- WMoS<sub>3</sub>Se, 2D sheet: HSE06 (remark: doubtful) electron affinity χ 4.24 eV
- Cu<sub>2</sub>ZnI<sub>4</sub>(101) surface (I-42m, No. 121), 15.9 Å slab: r2SCAN electron affinity χ 3.03 eV